First-principles data

## h-BN (P63/mmc), vacancy of B, at the measured lattice, charge 0, spin 1/2, about C2v symmetry, nucleus: B with 3 N at 1.41 to 1.46 Å, 2.96 Å from the atom with the most spin, mean of 2 alike
r2SCAN on HSE06 geometries results
remark: may be spin-contaminated; in a test radical the isotropic part was over 25% off the all-electron value
isotropic ¹¹B hyperfine coupling constant: 13.8 MHz
dipolar hyperfine coupling T of ¹¹B (A∥ = a_iso + 2T): -5.89 MHz